{"compound": "MgAg14Sn", "space_group": "P4/mmm, #123", "method": "r2SCAN meta-GGA", "computed band gap [eV]": 0.00}
{"compound": "SrHgAl2Br8", "space_group": "R-3, #148", "method": "r2SCAN+rVV10", "computed band gap [eV]": 3.43}
{"compound": "ZnVO(PO4)", "space_group": "C2/c, #15", "method": "HSE06 hybrid DFT", "computed band gap [eV]": 2.70}
{"compound": "PbZrO3 (PZO)", "space_group": "Amm2, #38", "method": "GW (G₀W₀@r2SCAN)", "computed band gap [eV]": 3.99}
{"compound": "K2LiMgCl5", "space_group": "Cmc21, #36", "method": "HSE06 hybrid DFT", "computed band gap [eV]": 6.31}
{"compound": "KTl2TiBr6", "space_group": "P-1, #2", "method": "HSE06 hybrid DFT", "computed band gap [eV]": 2.36}
{"compound": "Fr(O2)4", "space_group": "Immm, #71", "method": "HSE06 hybrid DFT", "computed band gap [eV]": 1.04}
{"compound": "SrEu(OH)2I2", "space_group": "Cm, #8", "method": "HSE06 hybrid DFT", "computed band gap [eV]": 2.68}
{"compound": "LiPdPaS3", "space_group": "Cmcm, #63", "method": "HSE06 hybrid DFT", "computed band gap [eV]": 1.59}
{"compound": "NaCaAs", "space_group": "Pnma, #62", "method": "HSE06 hybrid DFT", "computed band gap [eV]": 1.79}
{"compound": "NiIr2", "space_group": "C2/m, #12", "method": "HSE06 hybrid DFT", "computed band gap [eV]": 0.00}
{"compound": "Ba2InAsSe5", "space_group": "Cmc21, #36", "method": "HSE06 hybrid DFT", "computed band gap [eV]": 1.66}
{"compound": "Ce3PN5", "space_group": "I4/mcm, #140", "method": "HSE06 hybrid DFT", "computed band gap [eV]": 0.20}
{"compound": "Ca2BiGaO6", "space_group": "P21/c, #14", "method": "HSE06 hybrid DFT", "computed band gap [eV]": 2.75}
{"compound": "Na4Cd3PuO8", "space_group": "R-3m", "method": "r2SCAN meta-GGA", "computed band gap [eV]": 0.77}
{"compound": "Zr2IrPdCu2Al2", "space_group": "P-4m2, #115", "method": "r2SCAN meta-GGA", "computed band gap [eV]": 0.00}